DFT results

formula, space group, case, theory, remark, result, experiment
C10H8As3O6Nb, "C2, monoclinic", -, HSE06+D3, -, calculated VBM–CBM gap 2.78 eV, -
Fe5Al3, "Cmmm, orthorhombic", "+1.5% uniaxial strain along [001], other dimensions held", DFT-r2SCAN, doubtful: it relaxed to a cell whose proportions differ from the given one's by over 8%, R(589 nm) 50.29 %; refractive index at 589 nm 2.963; imaginary refractive index (589 nm) 2.852; refractive index at 193 nm 1.847; imaginary refractive index (193 nm) 2.019, -
CS2, P42/mnm, -, mTASK, doubtful, conduction-band effective mass 2.10 m0, -
TaNbCo3Al3, "P4mm, tetragonal", -1% biaxial strain in the (001) plane, DFT-HSE06, -, calculated VBM–CBM gap 0.00 eV, -
LaFeO3 (lanthanum ferrite), "R-3c, rhombohedral", spins parallel, HSE12s, -, magnetic moment per atom 1.00 μB/atom, "LaFeO3 (orthorhombic perovskite, Pnma): saturation moment per atom = 0.0088 μB (single crystal, in a saturating field, weak ferromagnetic moment of canted antiferromagnet)"
quaternary Heusler CrFeCoGe, "F-43m, cubic", -1.6% biaxial strain in the (001) plane, HSE12s, -, calculated VBM–CBM gap 0.00 eV, -
BaSr2Mg3O6, "C2, monoclinic", -, DFT-PBEsol, -, conduction-band effective mass 0.39 m0, -
Mg6Si2NF, Fm-3m, +1.6% biaxial strain in the (111) plane, DFT (LDA), -, elastic strain energy 3.562 meV atom⁻¹; average in-plane stress (tensile positive) 2.414 GPa, -
Mg4Sc5Ni, "P4/mmm, tetragonal", -, DFT-HSE06, without LO-TO splitting, highest Γ-point phonon frequency 266 cm^-1, -
Ni5TlP, "P4/mmm, tetragonal", -, DFT-r2SCAN, -, E_f -0.16 eV/atom, -
molybdenum(VI) oxide-II, -, +1.5% uniaxial strain along [100], r²SCAN+rVV10, -, elastic strain energy 1.115 meV atom⁻¹; uniaxial normal stress (compression negative) 2.073 GPa, -
CaLaPd2Si4, Amm2, -, DFT-r2SCAN, -, mean atomic volume 19.2 A^3/atom, -
NaCl-type neptunium monophosphide, -, -, DFT-PBEsol, -, mean atomic volume 20.8 A^3/atom, -
FeTlAl, "I4mm, tetragonal", -, PET-OMat-S (machine-learned potential), -, elastic constant C44 17.71 GPa; Poisson's ratio (Voigt–Reuss–Hill average) 0.347; longitudinal wave velocity of the polycrystalline aggregate 3.182 km s⁻¹; polycrystalline transverse sound velocity 1.538 km s⁻¹; θD from elastic constants 200.2 K, -
HfPo, "P63/mmc, hexagonal", -, OFR2, -, E_f -0.18 eV/atom, -
Rb2MgCl2Br2, "I4/mmm, tetragonal", -, DFT-HSE06, doubtful: it includes the strain energy of another functional's geometry, E_f -1.96 eV/atom, -
PbCdSTe, "R3m, rhombohedral", -3% biaxial strain in the (0001) plane, DFT-PBEsol, -, mean atomic volume 25.5 A^3/atom, -
Au2AgSn4, "R-3m, rhombohedral", -, DFT-HSE06, -, calculated VBM–CBM gap 0.00 eV, -
ScGaN2, P3m1, at 3 GPa, DFT-PBEsol, -, dilatation ΔV/V -1.848 %, -
Ga2P2SnO8, P-3, -, DFT-HSE06, -, calculated VBM–CBM gap 4.55 eV, -
ordered Sr0.5Ca0.5Te2, "P4/nbm, tetragonal", +0.8% uniaxial strain along [110], PET-OMat-S (machine-learned potential), -, mean atomic volume 33.8 A^3/atom, -
MnNiV2O7, "C2, monoclinic", -, TASK, not the ground state, magnetic moment per atom 0.64 μB/atom, -
Pt7GeSi6, "P4/mmm, tetragonal", on the lattice of Co7GeSi6, DFT-r2SCAN, -, DOS within ~0.4 eV of EF 0.225 states/eV per atom, -
PuBr3 (plutonium tribromide), -, ultrathin sheet, LDA+U+SOC, -, maximum spin magnetic moment on a single atom 4.716 μ_B; largest absolute orbital contribution to an atom's magnetic moment 1.725 μ_B, -
Ba6MgAu, "I4/mmm, tetragonal", -, PET-OMat-S (machine-learned potential), -, lowest optical-branch frequency at the BZ center (negative for an imaginary mode) 27.99 cm^-1, -
BaTiO3, Amm2, -, DFT-HSE06, -, calculated direct band gap 4.376 eV, "BaTiO3 (tetragonal, P4mm): smallest direct gap = 3.13 eV (single crystal, 298 K, from k^2 extrapolation, optical absorption edge)"
ordered Mg0.6Hg0.4Se, "I-4m2, tetragonal", +1.5% biaxial strain in the (001) plane, MACE-MPA-0 (machine-learned potential), -, mean atomic volume 28.9 A^3/atom, -
ordered Cs0.5K0.5GeAs, "P3m1, trigonal", -, HSEsol, -, calculated direct band gap 0.627 eV; harmonic mean of the directional hole effective masses 0.261 m0, -
Ni6GaAl5, "Cmmm, orthorhombic", -, DFT-PBEsol, without LO-TO splitting, highest Γ-point phonon frequency 371 cm^-1, -
Sc4ZrFe5, "P4/mmm, tetragonal", at 2 GPa, HSEsol, -, calculated VBM–CBM gap 0.00 eV, -
KNa4I5, Immm, -, DFT-PBEsol, -, low-frequency dielectric constant 7.7, -
URh2Si2, "Fmmm, orthorhombic", +2.25% biaxial strain in the (110) plane, PBEsol+SOC, -, DOS within ~0.4 eV of EF 1.346 states/eV per atom; maximum spin magnetic moment on a single atom 1.423 μ_B; largest absolute orbital contribution to an atom's magnetic moment 2.229 μ_B, "unstrained URh2Si2 (ThCr2Si2 type, I4/mmm): ordered moment = 2 μB (for U)"